hexagonal Er₅Pt₃ intermetallic in P6₃/mcm | r2SCAN | interband ε2 (0.5 eV) 66 | interband ε2 (0.75 eV) 56 | interband ε2 (1 eV) 46 | interband ε2 (1.25 eV) 32 | interband ε2 (1.5 eV) 25 | interband ε2 (2 eV) 19
rhombohedral CaSc₃Au₄ intermetallic in R-3m | r2SCAN | interband ε2 (0.5 eV) 129 | interband ε2 (0.75 eV) 39 | interband ε2 (1 eV) 17 | interband ε2 (1.25 eV) 9.4 | interband ε2 (1.5 eV) 7.2 | interband ε2 (2 eV) 6.4
Zr5Ir in C2/m | r2SCAN | interband ε2 (0.5 eV) 86 | interband ε2 (0.75 eV) 55 | interband ε2 (1 eV) 44 | interband ε2 (1.25 eV) 33 | interband ε2 (1.5 eV) 28 | interband ε2 (2 eV) 23
tetragonal Ti₄Nb₄Rh intermetallic in I4/mmm | r2SCAN | interband ε2 (3 eV) 18 | interband ε2 (5 eV) 11